First-principles data

Sr3Sn3Bi4 (#11), spin-unpolarized / r2SCAN meta-GGA / formation energy from the elements -0.5 eV/atom